bixbyite In2O3 [Ia-3], Mo on In's site next to interstitial F, charge 0, spin 1, on the In site with 6 O at a mean 2.19 Å, about C1 symmetry, nucleus: Mo with 6 O at 1.96 to 2.17 Å and 1 F at 2.07 Å, part of the defect and with the most spin
functional: HSE06 hybrid DFT
remark: transition-metal guests' couplings missed their lab check; the orbital term is left out, and may be large
smallest-magnitude principal component of the molybdenum-95 hyperfine interaction: 67.5 MHz
⁹⁵Mo hyperfine A-tensor eigenvalue with the middle absolute value: 101 MHz
⁹⁵Mo HFC tensor principal component (largest in magnitude): 101 MHz
⁹⁵Mo Fermi-contact coupling AFC (core-polarization part): 18.3 MHz